Simulation summary

| formula | case | theory | remark | local magnetic moment on the Mn solute [Bohr magnetons] |
|---|---|---|---|---|
| θ-CuAl2 (112)[1-10] symmetric tilt grain boundary with Mn replacing Al | 1.21 solute atoms per nm² | LDA | may include another fault beside the boundary; a lower structure may exist | 3.02 |
| Mn at the (11-21)[1-100] symmetric tilt grain boundary in hcp Ru | substituting for Ru, 2.39 solute atoms per nm² | LDA | - | 1.94 |
| Mn at the Σ11 (332)[1-10] STGB in fcc Cu | substituting for Cu, 3.34 solute atoms per nm² | PBEsol | - | 3.50 |
| Mn-doped Σ9 (114)[1-10] symmetric tilt grain boundary in bcc Mo | substituting for Mo, 4.75 solute atoms per nm² | PBEsol | the functionals differ on the solute's moment | 0.00 |
| Mn_Al at the Σ5(310)[001] STGB in RuAl (CsCl structure) | 3.55 solute atoms per nm² | LDA | - | 2.95 |
| Mn substituting for Al at the Σ3 (112)[1-10] symmetric tilt grain boundary in CsCl-type NiAl | 2.49 solute atoms per nm² | PBEsol | - | 3.21 |
| Mn at the Σ5(001) twist GB in fcc Rh | substituting for Rh, 1.38 solute atoms per nm² | PBEsol | - | 3.49 |